First-principles data

formula  symmetry  case  theory  remark  result
W  -  Cu–vacancy defect pair (Cu_{W}–V_{W}), in the lowest form on its migration path  RPBE  the same calculation in PBEsol missed its lab check  relaxation volume -8.1 Å³
Si4O5N2/Si(001)  -  N atom (bonded to 1 H at 1.03 Å and 3 Si at 1.78 to 1.84 Å; bonded to the added H; 4.0 Å into the amorphous Si4O5N2 from the interface) at interstitial H (charge +1; 4.9 Å into the amorphous Si4O5N2 from the interface) in a stack  r²SCAN ΔSCF on HSE06 geometries  atoms' shifts narrowly missed their lab check; one small model of the interface  core-level N 1s binding-energy shift (relative to the same atom without the defect) 3.23 eV
gas-phase reaction Nb((CH3)3CN)(N(CH3)2)3 → Nb((CH3)3CN)(N(CH3)2)2 + N(CH3)2  -  -  optB88-vdW//PBE0-D3(BJ)  not checked against measurements  reaction enthalpy at 298 K 345.0 kJ/mol
monoclinic (P21/c) Hf0.5Zr0.5O2 with Si on 6.25% of the cation sites  -  clamped to the polar phase's (001) plane at -1% biaxial strain, in its own lowest orientation, one quasi-random Hf15Zr15Si2O64 cell  r²SCAN+rVV10  the monoclinic phase is strongly distorted  mean Born effective charge of Si 4.06 e; mean Born effective charge of Hf 5.16 e; mean Born effective charge of Zr 5.24 e; mean Born effective charge of O -2.57 e
CH3CH(CH3)CH2CH(CH3)CH3* dissociation to CH3CH(CH3)CH2C(CH3)CH3* + H* at the (10-11) surface of ruthenium  -  -  harmonic transition-state theory on RPBE//rev-vdW-DF2  the reactant is unbound in this method, so this means little  log10 of the forward rate constant in s⁻¹ (200 °C) 2.8; log10 of the forward rate constant in s⁻¹ (300 °C) 4.6; log10 of the forward rate constant in s⁻¹ (400 °C) 5.8
indium gallium oxide (amorphous, 1 In per 1 Ga)  -  O atom (neighbours Ga at 1.86 Å (which has 5 O), Ga at 1.88 Å (6 O), In at 2.07 Å (4 O); 3.52 Å from the defect) at an O vacancy (charge 0; the missing O was bonded to 1 In and 3 Ga; nearest metals In at 1.5 Å, Ga at 1.6 Å, Ga at 2.7 Å, Ga at 2.7 Å and Ga at 3.1 Å), 1 eV broadening, energy scale calibrated to ZnO's measured peak  r²SCAN with a full core hole  such values missed their lab check; a learned potential made the glass; includes a lasting rearrangement of the glass  onset of the O K-edge absorption (where the cross-section reaches 0.25 Mb) 532.35 eV; centroid of the O K-edge absorption (over 528 to 548 eV) 539.24 eV; peak energy of the O K-edge absorption (1st of 4 peaks) 534.0 eV; peak energy of the O K-edge absorption (2nd of 4 peaks) 535.2 eV; peak energy of the O K-edge absorption (3rd of 4 peaks) 539.2 eV; peak energy of the O K-edge absorption (4th of 4 peaks) 541.7 eV
the aqueous cleavage of the Si-H bond of SiH3-H by HF  -  3 further explicit waters, etchant at 1 mol/L, associative path  ωB97M-V/SMD//B3LYP-D4  this method missed its lab check  Gibbs energy barrier at 25 °C (largest rise from the reactants or any minimum reached first) 83.5 kJ/mol; log10 of the Eyring rate per bond in s⁻¹ (25 °C, 1 mol/L of etchant) -1.8; log10 of the second-order Eyring rate constant per bond in L mol⁻¹ s⁻¹ (25 °C, dilute limit) -1.8
Cu  Fm-3m  In-Rh pair (In on Cu's site and Rh on Cu's site), 108-site supercell, 4.42 Å apart, on lattice sites 4.37 Å apart, sharing 2 host neighbours  RPBE on rescaled r²SCAN geometries  the same calculation in r2SCAN missed its lab check on indium's pairs in Cu and Ag  binding energy (positive if they attract) 0.052 eV
Ni(Me-amd) adsorbed on Ni(111)  -  Me-amd: N,N'-dimethylacetamidinate  r²SCAN+rVV10//rev-vdW-DF2  the same calculation in rev-vdW-DF2 missed its lab check  formation energy (against Ni(s), CH4(g), NH3(g) and H2(g)) 4.50 eV
the reaction 49/3 CuAl2(s) + Cu(hfac)(vtms)(g) → 2/3 Al2O3(s) + 3 Al4C3(s) + 2 AlF3(s) + 52/3 CuAl(s) + SiC(s) + 13/2 H2(g)  -  hfac: hexafluoroacetylacetonate, vtms: vinyltrimethylsilane, SiC5H12  rev-vdW-DF2  this method missed its lab check, putting depositions too far uphill  electronic reaction energy -26.06 eV; reaction free energy with each gas at 1 bar (200 °C) -28.66 eV; reaction free energy with each gas at 1 bar (300 °C) -28.89 eV; reaction free energy with each gas at 1 bar (400 °C) -29.12 eV
reaction Al(CH3)(Cp)* → Al(Cp)* + CH3* on Al-terminated Al3Ti(110)  -  -  RPBE//rev-vdW-DF2  this method puts whole depositions too far uphill  reaction energy (each species adsorbed separately) -0.21 eV
H + Pt(CH3)2(CO)2 → H2 + Pt(CH2)(CH3)(CO)2 (abstraction, gas phase)  -  -  ωB97X-D3(BJ)  -  Hirshfeld charge on the Pt in the first product 0.25 e; H-H distance (new bond in the second product) 0.76 Å; H-H Mayer bond order (new bond in the second product) 1.00
GaAs  -  Ti_{i} diffusion, path: the lowest for long-range travel, charge +2  DFT-HSE06  the same calculation in r2SCAN missed its lab check  lowest principal value of the saddle's elastic dipole less the ground state's orientation average (positive if it expands the crystal) 2.3 eV; middle principal value of the saddle's elastic dipole less the ground state's orientation average (positive if it expands the crystal) 5.5 eV; highest principal value of the saddle's elastic dipole less the ground state's orientation average (positive if it expands the crystal) 6.0 eV
a-SiO2 surface with OH coverage of 4.1 nm⁻²  -  etch step (*O)Si(OH)3 + HCOOH(g) → *OH + Si(OCHO)(OH)3(g) (HCOOH breaking the last Si-O back bond; once the site has reacted with 2 H2O), at the Si that starts bonded to O at 1.61, O at 1.61, O at 1.63 and O at 1.65 Å, whose 1.63 Å bond breaks, 1.45 nm² cell  transition-state theory on HSE06-D3(BJ)//r²SCAN+rVV10 with a ωB97M-V cluster correction  r2SCAN+rVV10 missed its lab check on barriers; a higher saddle may lie on the way; one patch of a glass that a learned potential made; one site of one small amorphous model; the products lie above the transition state; the surface is metastable, as it has a lower form  log10 of the rate of crossing the barrier in s⁻¹ (from the gas at 1 Torr, per free site, 250 °C) -9.4; log10 of the rate of crossing the barrier in s⁻¹ (from the gas at 1 Torr, per free site, 600 °C) -5.7; log10 of the rate constant of crossing the barrier in s⁻¹ (from the adsorbed state, 25 °C) -18.5; log10 of the rate constant of crossing the barrier in s⁻¹ (from the adsorbed state, 250 °C) -5.6; log10 of the rate constant of crossing the barrier in s⁻¹ (from the adsorbed state, 600 °C) 1.3
amorphous In-Zn oxide (In:Zn = 1:3)  -  Zn atom (bonded to 3 O and 2 H; to 4 O without the defect; 1.70 Å from the defect) at an O vacancy holding two H (charge 0; as two H on metals; the missing O was bonded to 1 In and 3 Zn; nearest metals Zn at 1.9 Å, Zn at 2.1 Å, Zn at 2.2 Å, In at 2.3 Å and Zn at 3.0 Å)  HSE06 on r²SCAN geometries  such values missed their lab check; a learned potential made the glass  quadrupole coupling C_Q of ⁶⁷Zn -18.7 MHz
aqueous conversion of [Zr(O2)(H2O)6]²⁺ (distorted dodecahedral, singlet, ligand bound by 2 O) to [Zr(HO2)(OH)(H2O)4]²⁺ (pentagonal bipyramidal, singlet, ligand bound by 1 O and 1 OH, protonated at coordinated O)  -  balanced by liquid water; ligand, in any protonation state: peroxide  ωB97M-V/SMD//B3LYP-D4 with no outer waters  not checked against measurements  standard Gibbs energy change at 25 °C 6.6 kJ/mol
ZnO  -  substitutional Li on the Zn site (Li_{Zn}), net spin 1 μB at charge 0 and 0 μB at charge -1  HISS  this level is far from its measurements; such barriers missed their lab check, and real ones can be far lower  classical capture barrier from the configuration-coordinate curves (electron capture at charge 0) 0.41 eV
fluorinated monoclinic HfO2(-111), with 18.3 F per nm²  -  reaction Hf(acac)2* + F* + Sn(acac)2(g) → Hf(acac)3* + SnF(acac)(g) at a top Hf atom (originally bonded to already come out onto the surface, 6.3 Å from its site, and has 6 F), in a rebuilt form of the surface, 1.31 nm² cell  ωB97M-V//r²SCAN+rVV10  not checked against measurements; crowded by its periodic images; the surface has many rebuilt forms, and lower ones may exist; the surface is metastable, as it has a lower form  reaction energy of the ligand's uptake -0.42 eV
monoclinic P21/c Hf0.5Zr0.5O2 with 6.25% cation-site Ga doping and 1.56% of O sites vacant for charge compensation  -  clamped to the polar phase's (001) plane at 0% biaxial strain, in its own lowest orientation, one quasi-random Hf15Zr15Ga2O63 cell  DFT-r2SCAN  not checked against measurements  calculated band gap (counting any defect levels) 4.31 eV
polar Pca2₁ phase of HfO2 with 12.5 cat.% In and 12.5 cat.% Ta  -  stress-free, one quasi-random Hf24In4Ta4O64 cell, single domain, axis 1 the long one and 3 along the polarization as counted from fluorite  DFT (LDA)  not checked against measurements  elastic constant C11 386 GPa; elastic constant C22 400 GPa; elastic constant C33 384 GPa; elastic constant C23 138 GPa; elastic constant C13 119 GPa; elastic constant C12 159 GPa
an isolated pair of neutral I and Au atoms  -  lowest electronic state found, relative to the separate atoms  scalar-relativistic CCSD(T)  not checked against measurements  interaction energy (1 Å apart) 353.0 eV; interaction energy (1.1 Å apart) 224.1 eV; interaction energy (1.2 Å apart) 142.6 eV; interaction energy (1.3 Å apart) 90.90 eV; interaction energy (1.4 Å apart) 57.89 eV; interaction energy (1.5 Å apart) 36.56 eV
TiN(111) covered by 2/3 ML O + 1/3 ML OH, both on the N sites that continue the bulk lattice  -  C atom (bonded to 3 C) of intact adsorbed benzaldehyde, coverage 1.08 per nm²  PBEsol ΔSCF on r²SCAN+rVV10 geometries  its lab check passed, but had no case like this; an idealized termination; a bond of the surface opens  core-level C 1s binding energy (from the Fermi level, calibrated to one measured line) 284.79 eV
InGaZnO4 (amorphous, quench rate = 270 K/ps)  -  13 O atoms (those within 4 Å of the defect) at an O vacancy holding one H (charge -1; as H on metal; the missing O was bonded to 2 In and 1 Ga; nearest metals In at 1.8 Å, Ga at 2.1 Å, In at 2.4 Å, In at 3.5 Å and Ga at 3.5 Å)  DFT-r2SCAN  not checked against measurements; a learned potential made the glass; it may ionize in a larger cell; metals trap two of the electrons, and in HSE06 such forms are almost never as stable as charge +1; without the cell's charged background, about 0.2 eV higher per unit of positive charge  mean initial-state O 1s binding-energy shift (relative to the same atoms without the defect) -0.24 eV
amorphous In-Ga-Zn-O (In:Ga:Zn = 1:3:6)  -  O atom (of a hydroxyl; neighbours Zn at 1.99 Å (which has 5 O), Zn at 2.00 Å (5 O), Ga at 2.21 Å (5 O); H at 0.989 Å; 0.99 Å from the defect) at interstitial H (charge -1; as a hydroxyl; nearest metals Zn at 2.4 Å, Zn at 2.4 Å, Zn at 2.6 Å, Ga at 2.7 Å and Ga at 2.8 Å)  DFT-r2SCAN  such values missed their lab check; a learned potential made the glass; metals trap two of the electrons, and in HSE06 such forms are almost never as stable as charge +1; includes a lasting rearrangement of the glass; the sign means little, as η is near 1  quadrupole coupling C_Q of ¹⁷O -4.12 MHz; field-gradient asymmetry η 0.96